monoclinic ZrO2 (P21/c), interstitial H next to interstitial H, charge +1, spin 1/2, about C1 symmetry, nucleus: Zr with 7 O at 2.04 to 2.32 Å, 4.0 Å from the atom with the most spin | DD-PBE0 on HSE06 geometries (remark: hardly checked against measurements for such a metal; this charge is never the stable one; the orbital term is left out, and may be large; the isotropic part lacks core polarization) | axial ⁹¹Zr hyperfine coupling b (A∥ = a + 2b): 0.85 MHz